[r2SCAN molecular dynamics] initially bare Si(100), with buckled dimers (p(2×2)), then modified (added F: 3.4 per nm²), recoil ejection of SiF from the surface, kick along the outward normal to the group SiF as a whole, which has 3 Si-Si bonds to the surface and whose Si lies 1.52 Å below the highest atom, 1.18 nm² cell at 0 K, one trajectory after a recoil of 8.549 eV: atomic-sphere magnetic moment of the SiF group at t = 8.97 fs = 0.00 μB, atomic-sphere magnetic moment of the SiF group at t = 18.73 fs = 0.00 μB, atomic-sphere magnetic moment of the SiF group at t = 30.37 fs = 0.00 μB, atomic-sphere magnetic moment of the SiF group at t = 45.29 fs = 0.01 μB, atomic-sphere magnetic moment of the SiF group at t = 64.11 fs = 0.00 μB, atomic-sphere magnetic moment of the SiF group at t = 82.23 fs = 0.00 μB